r²SCAN gives a two-dimensional structure of Bi₂OS₂ (P4/nmm, #129) (2 monolayers) an ionization energy of 5.12 eV.
GGA-PBEsol predicts that Al₃As₂Sb(112̄0) (P3m1, #156) (8.3 Å thin film) has an electron affinity χ of 4.32 eV.
GGA-PBE gives a Vac_As⁰ center (8-fold site) in tungsten diarsenide (C2/m, #12) (in the arsenic-rich limit, using a cell of 36 atoms) a defect formation energy of 1.90 eV.
GGA-PBEsol predicts that a Si_Al center (site 1 of 2) in AlBAs₂ (P4̄m2, #115) (8.33% Si-doped) has a lattice constant a of 3.654 Å, a c-axis length of 16.02 Å, a mean dopant-site bond length (CN = 4) of 2.355 Å and a relative change in volume per atom of -0.514 %.
GGA-PBEsol predicts that α-quartz germanium dioxide(0001) (P3₂21, #154) (9.5 Å thin film) has an ionization energy of 8.24 eV.
GGA-PBEsol gives Mg₃Zn₂O₅(010) (Immm, #71) (8.5 Å thin film) a surface energy per unit area of 0.91 J m-2.
LDA predicts that a Bi_Sn center in HfSnO₄ (Pmn2₁, #31) (1/4 substitution) has a calculated maximum gap around the Fermi energy of 1.696 eV and a calculated energy of the lowest unoccupied state relative to the highest occupied state of 0.000 eV.
As measured, TiO2 (brookite, Pbca) has a mean surface energy of 1 J/m² (calorimetry). LDA gives brookite titanium dioxide(010) (4.6 Å thin film) (remark: doubtful: it includes the strain energy of another functional's geometry) a surface energy per unit area of 1.01 J m-2.